1. rhombohedral PtIn$_{4}$ in No. 166: r²SCAN formation enthalpy -0.34 eV atom⁻¹
2. YGe3N5 in P212121: r²SCAN formation enthalpy -0.53 eV atom⁻¹
3. monoclinic CoZr$_{3}$S$_{6}$ in No. 8: r²SCAN formation enthalpy -1.58 eV atom⁻¹
4. GeTaN3 in Pnma: r²SCAN formation enthalpy -0.69 eV atom⁻¹
5. hexagonal NaZnAl$_{2}$N$_{3}$ in No. 194: r²SCAN formation enthalpy -0.89 eV atom⁻¹
6. rhombohedral BeGaSiP$_{3}$ in No. 160: r2SCAN+rVV10 formation enthalpy -0.34 eV atom⁻¹
7. monoclinic RuAl$_{2}$Sn$_{4}$ in No. 5: r²SCAN formation enthalpy -0.30 eV atom⁻¹
8. BaSiBi in P1: r²SCAN formation enthalpy -0.57 eV atom⁻¹
9. trigonal TiTa$_{3}$Mn$_{8}$ in No. 156: r²SCAN formation enthalpy -0.07 eV atom⁻¹
10. monoclinic Ta$_{2}$Te$_{5}$ in No. 12: r2SCAN+rVV10 formation enthalpy -0.34 eV atom⁻¹
11. Fe2GaIrO6 in Ibca: r2SCAN+U formation enthalpy -1.56 eV atom⁻¹
12. ScB in P-6m2: r²SCAN formation enthalpy -0.67 eV atom⁻¹